scandium gallium telluride (ScGaTe₃) [Pnma] by r²SCAN+rVV10 and r²SCAN → average ħω_LO 27 meV
Li-La-Bi compound Li₃LaBi₂ [P3̄m1] by DFT-r2SCAN → average ħω_LO 21 meV
hafnium sulfide (HfS₂) [Fd3̄m] by DFT-r2SCAN → average ħω_LO 34 meV
barium gold oxide (Ba₅Au₂O₈) [I4/mmm] by DFT-r2SCAN → average ħω_LO 37 meV
cesium terbium zinc selenide (CsTbZnSe₃) [Cmcm] by r²SCAN+rVV10 and r²SCAN → average ħω_LO 22 meV
zinc indium rhodium oxide (ZnInRhO₄) [Imma] by DFT-r2SCAN → average ħω_LO 55 meV
CaLaPTe [R3m] by r²SCAN+rVV10 and r²SCAN → average ħω_LO 30 meV
Ba₃InS₄Cl [I4/mcm] by r²SCAN+rVV10 and r²SCAN → average ħω_LO 24 meV
M'-fergusonite HoTaO₄ by DFT-r2SCAN → average ħω_LO 71 meV
magnesium cadmium telluride (MgCd₃Te₄) [P4̄3m] by r²SCAN+rVV10 and r²SCAN → average ħω_LO 22 meV
barium silver telluride (Ba₃Ag₂Te₄) [C2/m] by r²SCAN+rVV10 and r²SCAN → average ħω_LO 16 meV
ZnInAsSe [R3m] by r²SCAN+rVV10 and r²SCAN → average ħω_LO 28 meV
BiCuOSe [P4/nmm] by DFT-r2SCAN → average ħω_LO 28 meV
Dy2O3 [P-3m1] by DFT-r2SCAN → average ħω_LO 66 meV
KSbClF₃ [Pbca] by DFT-r2SCAN → average ħω_LO 30 meV
MgZnTe2 [R3m] by r²SCAN+rVV10 and r²SCAN → average ħω_LO 29 meV
yttrium scandium nitride (YScN₂) [R3̄m] by DFT-r2SCAN → average ħω_LO 73 meV
calcium copper scandium selenide (CaCuScSe₃) [P2₁/m] by DFT-r2SCAN → average ħω_LO 31 meV
silver scandium zirconium selenide (AgScZrSe₄) [Imma] by r²SCAN+rVV10 and r²SCAN → average ħω_LO 27 meV
AlPSe4 [P-42c] by r²SCAN+rVV10 and r²SCAN → average ħω_LO 35 meV
barium tin oxide (BaSn₃O₄) [P6̄2c] by DFT-r2SCAN → average ħω_LO 46 meV